Computed values

Formula & Space group & System & Functional & Calculated widest gap near the Fermi level [eV] & Calculated gap between filled and empty levels [eV] \\
\hline
BaCu2O2 & I41/amd & Se substituting for O, 1 in 12 & r2SCAN0 & 3.480 & 3.480 \\